| formula | space group | system | method | result |
|---|---|---|---|---|
| In3GaN3As | P3m1 | ε_biax = -1% in the (11-20) plane | GGA-PBEsol | strain normal to the (11-20) plane 1.031 % |
| ordered Ge0.125Si0.875 | Pmm2 | - | GGA-PBEsol | volume 20 Å³/atom |